Calculated properties

PBEsol gives monoclinic Na3LiH4Se4 in P2 (remark: doubtful: the cell and its end members may not have kept one structure) an energy of mixing from LiHSe and NaHSe in the Ama2 structure of 9.280 meV/atom.